CuV₂O₆ in P1̄, #2, -1% uniaxial strain along [001] by hybrid DFT (HSE06) -> calculated band gap 3.49 eV
Ga4SiO8 in C2/m, +4.5% biaxial strain in the (001) plane by HISS -> calculated band gap 5.03 eV
Lu₃Ru₂In in P4/mmm, #123 by HISS -> calculated band gap 0.00 eV
CsCl3 in R-3m by hybrid DFT (HSE06) -> calculated band gap 4.12 eV
WAgPtNi in I4̄m2, #119 by hybrid DFT (HSE06) -> calculated band gap 0.00 eV
ZnCrF₆ in R3̄, #148, +2.4% uniaxial strain along [0001] by hybrid DFT (HSE06) -> calculated band gap 3.16 eV
CuAg₃In in Cm, #8 by r2SCAN+D4 -> calculated band gap 0.00 eV
ZnIn₃AsSe₄ in P1, #1 by HISS -> calculated band gap 2.09 eV